Calculated properties

formula	symmetry	method	remark	ΔH_mix relative to GeSc2Te4 (I-4) and GeGa2Te4 (I-4) [meV atom⁻¹]
GeScGaTe4	I-4	optB88-vdW	doubtful: it includes the strain energy of another functional's geometry	11.49